Task: estimate the collision theory for hard spheres 5 Å across result for gas-phase ligand exchange between MoHF5 and BH3 to form MoH2F4 and BH2F (remark: not checked against measurements; no saddle was found, and the real rate may be far lower; a second search found a slower path, over a saddle).
Answer: log10 of an upper bound on the rate constant in cm³ molecule⁻¹ s⁻¹ (100 °C, high-pressure limit) -9.2, log10 of an upper bound on the rate constant in cm³ molecule⁻¹ s⁻¹ (200 °C, high-pressure limit) -9.2, log10 of an upper bound on the rate constant in cm³ molecule⁻¹ s⁻¹ (300 °C, high-pressure limit) -9.1 and log10 of an upper bound on the rate constant in cm³ molecule⁻¹ s⁻¹ (400 °C, high-pressure limit) -9.1

Q: What does HSE06 on r2SCAN geometries give for an H atom (of a hydroxyl; nearest O at 0.970 and 2.24 Å; its O has Zn at 2.00 Å (which has 4 O), Ga at 2.14 Å (5 O), In at 2.46 Å (6 O)) at interstitial H (charge -1; as a hydroxyl; nearest metals Zn at 2.7 Å, Ga at 2.7 Å, Ga at 2.9 Å, In at 2.9 Å and Ga at 3.2 Å) in amorphous In-Ga-Zn-O (In:Ga:Zn = 1:3:2) (remark: such values missed their lab check, which had only other elements; a learned potential made the glass; metals trap two of the electrons, and in HSE06 such forms are almost never as stable as charge +1)?
A: The quadrupole coupling C_Q of ²H is 0.287 MHz and the field-gradient asymmetry η is 0.02.

Q: What does binary-encounter-Bethe (BEB) theory on Hartree-Fock orbitals with an ωB97M-V threshold give for gaseous MgCp(NHtBu) (name: (tert-butylamido)(cyclopentadienyl)magnesium) (remark: not checked against measurements)?
A: The electron energy at the peak of the ionization cross section is 72 eV.

Q: What does LAK ΔSCF on r2SCAN geometries give for an In atom (with a share of the trapped electrons; neighbours O at 2.15, 2.19, 2.25, 2.29 and 2.37 Å; nearest metal Zn at 2.88 Å; 2.88 Å from the defect) at interstitial H (charge -1; as a hydroxyl; nearest metals Zn at 2.5 Å, In at 2.7 Å, In at 2.9 Å, In at 2.9 Å and In at 3.1 Å) in amorphous In-Zn mixed oxide with a molar In-to-Zn ratio of 5:1 (remark: not checked against measurements; a learned potential made the glass; it may ionize in a larger cell; metals trap two of the electrons, and in HSE06 such forms are almost never as stable as charge +1; includes a lasting rearrangement of the glass; without the cell's charged background, about 0.2 eV higher per unit of positive charge)?
A: The core-level In 3d binding-energy shift (relative to its element's mean in the defect-free film) is -0.67 eV.